Simulation summary

Q: What does r2SCAN meta-GGA give for Al₅RuNi₄ (P4/mmm, #123)?
A: The mean Bader charge (Ni) is -1.75 e, the mean Bader charge (Ru) is -2.49 e and the mean Bader charge (Al) is 1.90 e.

Task: estimate the r2SCAN meta-GGA result for Ru₆VTi₅ (Immm, #71).
Answer: mean Bader basin volume (Ti) 9.0 Å³, mean Bader basin volume (V) 9.8 Å³ and mean Bader basin volume (Ru) 19.3 Å³

Task: estimate the r2SCAN meta-GGA result for Rh₆VSb (P4/mmm, #123).
Answer: mean Bader charge (V) 1.32 e, mean Bader charge (Rh) -0.33 e and mean Bader charge (Sb) 0.67 e

Q: What does r²SCAN+U give for V₂MnCs₂O₆Br₂ (Cmm2, #35)?
A: The mean Bader basin volume (Cs) is 37.2 Å³, the mean Bader basin volume (Mn) is 12.2 Å³, the mean Bader basin volume (V) is 7.9 Å³, the mean Bader basin volume (O) is 18.5 Å³ and the mean Bader basin volume (Br) is 38.3 Å³.

Q: What does r²SCAN+rVV10 give for C₈H₁₂O₂ (P1̄, #2)?
A: The mean Bader charge (C) is 0.21 e, the mean Bader charge (H) is 0.07 e and the mean Bader charge (O) is -1.24 e.

Task: estimate the r2SCAN meta-GGA result for KAg2Be2F7 (R32).
Answer: electron effective mass 0.92 electron masses

Q: What does r2SCAN meta-GGA give for BiSc₃AsO (P2₁/m, #11)?
A: The mean Bader basin volume (Sc) is 12.3 Å³, the mean Bader basin volume (Bi) is 46.3 Å³, the mean Bader basin volume (As) is 36.0 Å³ and the mean Bader basin volume (O) is 12.9 Å³.

Q: What does r2SCAN meta-GGA give for SnVZr (P4/nmm, #129)?
A: The largest spin moment within a sphere is 1.71 μB.